Crystal & Case & Functional & Remark & Result \\
\hline
Si(100)-(2×1) with two H per dimer, one on each dimer atom & reaction Si3H8 → SiH(SiH3)2* + H* (opening one of the surface's Si-Si bonds), 1.18 nm² supercell & r2SCAN+rVV10 & this method missed its lab check on barriers & activation barrier (from the adsorbed state) 2.31 eV; transition-state energy (relative to the separated reactants) 1.88 eV \\
Si(001)-(2×1) with all other surface sites capped by H & reaction Ge2H6(g) → GeH3* + GeH3* (dissociative adsorption; GeH3 goes to the Ge atom and GeH3 to the Si atom) at neighbouring atoms of two dimers in one row (bare Si and bare Ge), 2.36 nm² surface cell & RPBE//r2SCAN+rVV10 & r2SCAN+rVV10 missed its lab check on barriers & activation barrier (from the adsorbed state) 0.82 eV; transition-state energy (relative to the separated reactants) 0.71 eV; reverse barrier 2.56 eV \\
methylated amorphous SiO$_{2}$ with 2.8 Si-CH$_{3}$/nm² and 1.4 OH/nm² (model of SiOCH) & reaction Mo(cht)(CO)3 → Mo(cht)(CO)2* + CO (Mo(cht)(CO)3 = tricarbonyl(cycloheptatriene)molybdenum), 1.45 nm² supercell & ωB97M-V//r2SCAN+rVV10 & r2SCAN+rVV10 missed its lab check on barriers; one patch of a glass that a learned potential made; the slab may have a lower form & activation barrier (from the adsorbed state) 1.60 eV; transition-state energy (relative to the separated reactants) 0.75 eV \\
amorphous Al2O3 with 7.2 OH per nm² & reaction C4H7O2* + H* → nPrCOOH at a full inhibitor layer of butanoic acid (bound by nPrCOOH + OH* → C4H7O2* + H2O; 4.5 per nm²), 1.11 nm² cell & rev-vdW-DF2//r2SCAN+rVV10 & r2SCAN+rVV10 missed its lab check on layers' densities and losses; one patch of a glass that a learned potential made; the slab has a lower form & activation barrier 1.24 eV; reaction energy (to the adsorbed products) 0.97 eV \\
amorphous Si$_{3}$N$_{4}$ with surface densities of 4.3 NH$_{2}$ and 4.3 NH per nm² & reaction N-H* + Mo(NtBu)2(NMe2)2 → N-Mo(NtBu)2(NMe2)* + HNMe2 (Mo(NtBu)2(NMe2)2 = bis(tert-butylimido)bis(dimethylamido)molybdenum) at a full inhibitor layer of acetylacetone (enol) (bound by Hacac + NH2* → C5H7O2* + NH3; 3.4 per nm²), less one molecule per cell,, 1.16 nm² supercell & optB88-vdW//r2SCAN+rVV10 & not checked against measurements; crowded by its periodic images; from a constrained structure, not a true saddle; its edge-sharing tetrahedra may be unusually reactive; one patch of a glass that a learned potential made; the slab has a lower form & activation barrier (from the adsorbed state) 3.35 eV \\